{"compound": "BaAl4(100)", "space_group": "I4/mmm", "system": "6.9 Å film", "method": "GGA-PBE", "remark": "doubtful", "density of states within about 0.2 eV of the Fermi level [states/eV per atom]": 0.652}
{"compound": "Ti", "system": "(10-10) thin film, about 13 Å thick", "method": "GGA-PBE", "work function [eV]": 3.89}
{"compound": "CoNi2Sn2S2", "space_group": "C2/m", "method": "SevenNet-l3i5 (machine-learned potential)", "energy of formation [eV per atom]": -0.38}
{"compound": "Cu3NiZn4", "space_group": "I4/mmm", "method": "GGA-PBEsol", "density of states within about 0.4 eV of the Fermi level [states/eV per atom]": 0.332}
{"compound": "zinc-blende BN(110)", "system": "5.1 Å film", "method": "GGA-PBEsol", "calculated band gap [eV]": 2.48, "experiment": "bulk BN (zincblende, F-43m): band gap 6.17 eV"}
{"compound": "Ba2InBi", "space_group": "Amm2", "system": "(010) surface, 10.6 Å film", "method": "GGA-PBE", "work function [eV]": 2.85}
{"compound": "PtNiAl3", "space_group": "P3m1", "method": "MACE-MPA-0 (machine-learned potential)", "remark": "without LO-TO splitting", "top optical phonon [cm⁻¹]": 356}
{"compound": "KMo2AgC2", "space_group": "P-6m2", "method": "GGA-PBEsol", "density of states within about 0.2 eV of the Fermi level [states/eV per atom]": 0.610, "shear modulus (Hill average) [GPa]": 48.92, "Young's modulus (Hill average) [GPa]": 128.1, "elastic constant C11 [GPa]": 184.1, "elastic constant C12 [GPa]": 77.24, "elastic constant C13 [GPa]": 67.97}
{"compound": "In2AlAs3(11-20)", "space_group": "P3m1", "system": "8.5 Å film", "method": "revPBE", "electron affinity [eV]": 3.87}
{"compound": "Sc6In2GaN9", "space_group": "P-31m", "method": "PET-OMat-S+D3(BJ) (machine-learned potential)", "energy of formation [eV per atom]": -1.38}
{"compound": "AlCu", "space_group": "P4/mmm", "system": "(110) surface, 18.0 Å film", "method": "GGA-PBEsol", "mean distance to the nearest neighbour [Å]": 2.562, "distance between the film's outermost nuclei [Å]": 16.36, "shortest distance between two atoms [Å]": 2.509}
{"compound": "monoclinic Nb6C5(110)", "system": "4.5 Å film", "method": "GGA-PBE", "mean distance to the nearest neighbour [Å]": 2.075, "distance between the film's outermost nuclei [Å]": 3.469, "shortest distance between two atoms [Å]": 2.027}